r2SCAN predicts that Sn4ZnRh3La2 [P-4m2] has a free-carrier plasma frequency of 3.95 eV, a root mean square (RMS) electron velocity on the Fermi surface of 4.76 ×10⁵ m/s, a ρ_0 × λ of 16.2 ×10⁻¹⁶ Ω m², a minimum plasma frequency of 2.51 eV, a plasma frequency along the direction where it is highest of 4.50 eV and a product of bulk resistivity and mean free path (ρ_0λ) along the optimal axis of 13.1 ×10⁻¹⁶ Ω m².
r2SCAN gives Ga2Cu2Pt [C2/m] an absorptive part of the interband relative permittivity at 3 eV of 12 and an absorptive part of the interband relative permittivity at 5 eV of 9.7.
r2SCAN gives NiLaN [P42/mmc] a C11 of 245 GPa, a C12 of 93.7 GPa, a C13 of 78.9 GPa, a C33 of 205 GPa, a C44 of 37.3 GPa and a C66 of 29.3 GPa.
r²SCAN+rVV10 gives CsLiSnBr6 [P312] an in-plane (ab) electron effective mass of 1.3 m_0 and an electron effective mass along c of 1.2 m_0.